DFT results

C2H3N3 binding to [Fe(C2H3N3)(H2O)5]³⁺ in water (giving [Fe(C2H3N3)2(H2O)4]³⁺ + H2O), ligand, in any protonation state: 1,2,4-triazole
functional: ωB97M-V/SMD//B3LYP-D4 with 12 explicit outer waters
remark: this method missed its lab check; the method's mean absolute error on like measurements is 1.8 log units
log K for binding at 25 °C: -0.4
standard-state reaction Gibbs free energy (25 °C): 2.2 kJ/mol

the aqueous equilibrium [In(H2O)6]³⁺ + C2H3N3 ⇌ [In(C2H3N3)(H2O)5]³⁺ + H2O, ligand, in any protonation state: 1,2,3-triazole
functional: ωB97M-V/SMD//B3LYP-D4 with 12 explicit outer waters plus a DLPNO-CCSD(T) correction found without them
remark: the same calculation in ωB97M-V/SMD missed its lab check; the method's mean absolute error on like measurements is 2.3 log units
log K for binding at 25 °C: 3.3

the aqueous equilibrium [Ni(H2O)6]²⁺ + C5H7NO4²⁻ ⇌ [Ni(C5H7NO4)(H2O)3] + 3 H2O, ligand, in any protonation state: L-glutamate
functional: PBE0-D3(BJ)/SMD//B3LYP-D4 with 12 explicit outer waters
remark: the same calculation in ωB97M-V/SMD missed its lab check; the method's mean absolute error on like measurements is 2.2 log units
log K for binding at 25 °C: 11.7

aqueous complex-formation reaction Ni(C2H3O2)(H2O)5⁺ + C2H3O2⁻ = Ni(C2H3O2)2(H2O)3⁰ + 2 H2O, ligand, in any protonation state: acetate
functional: PBE0-D3(BJ)/SMD//B3LYP-D4 with 12 explicit outer waters
remark: the same calculation in ωB97M-V/SMD missed its lab check; the method's mean absolute error on like measurements is 2.2 log units
log K for binding at 25 °C: 0.7

ligand exchange reaction [Co(H2O)6]²⁺ + NH3 → [Co(NH3)(H2O)5]²⁺ + H2O in water
functional: LC-ωPBE-D3(BJ)/SMD//B3LYP-D4 with no outer waters
remark: the same calculation in ωB97M-V/SMD missed its lab check; the method's mean absolute error on like measurements is 8.8 log units
log K for binding at 25 °C: 5.8

the aqueous equilibrium [Ag(CN)3]²⁻ + CN⁻ ⇌ [Ag(CN)4]³⁻, ligand, in any protonation state: cyanide
functional: ωB97M-V/SMD//B3LYP-D4 with no outer waters
remark: this method missed its lab check; the method's mean absolute error on like measurements is 8.1 log units
log K for binding at 25 °C: -1.6
standard-state reaction Gibbs free energy (25 °C): 9.2 kJ/mol

CH5N binding to [Fe(H2O)6]³⁺ in water (giving [Fe(CH5N)(H2O)5]³⁺ + H2O), ligand, in any protonation state: methylamine
functional: PBE0-D3(BJ)/SMD//B3LYP-D4 with no outer waters
remark: the same calculation in ωB97M-V/SMD missed its lab check; the method's mean absolute error on like measurements is 8.8 log units
log K for binding at 25 °C: 7.5

aqueous equilibrium [Zn(H2O)6]²⁺ + C10H12N2O8⁴⁻ ⇌ [Zn(C10H12N2O8)]²⁻ + 6 H2O, ligand, in any protonation state: ethylenediaminetetraacetate
functional: ωB97M-V/SMD//B3LYP-D4 with 12 explicit outer waters
remark: this method missed its lab check; the method's mean absolute error on like measurements is 1.8 log units
log K for binding at 25 °C: 30.1
standard-state reaction Gibbs free energy (25 °C): -171.9 kJ/mol

reaction [Ga(C2O4)(H2O)4]⁺ + C2O4²⁻ ⇌ [Ga(C2O4)2(H2O)2]⁻ + 2 H2O in aqueous solution, ligand, in any protonation state: oxalate
functional: ωB97M-V/SMD//B3LYP-D4 with no outer waters
remark: this method missed its lab check; the method's mean absolute error on like measurements is 8.1 log units
log K for binding at 25 °C: 20.5
standard-state reaction Gibbs free energy (25 °C): -117.2 kJ/mol

ligand exchange reaction [Mn(H2O)6]²⁺ + C3H4N2 → [Mn(C3H4N2)(H2O)5]²⁺ + H2O in water, ligand, in any protonation state: imidazole
functional: r2SCAN-D4/SMD//B3LYP-D4 with 12 explicit outer waters
remark: the same calculation in ωB97M-V/SMD missed its lab check; the method's mean absolute error on like measurements is 1.9 log units
log K for binding at 25 °C: 2.0

ligand exchange reaction [Fe(NH3)5(H2O)]²⁺ + NH3 → [Fe(NH3)6]²⁺ + H2O in water
functional: r2SCAN-D4/SMD//B3LYP-D4 with no outer waters
remark: the same calculation in ωB97M-V/SMD missed its lab check; the method's mean absolute error on like measurements is 8.8 log units
log K for binding at 25 °C: 1.4

the aqueous equilibrium [AuCl2]⁻ + Cl⁻ ⇌ [AuCl3]²⁻
functional: ωB97M-V/C-PCM//B3LYP-D4 with no outer waters
remark: the same calculation in ωB97M-V/SMD missed its lab check
log K for binding at 25 °C: -9.8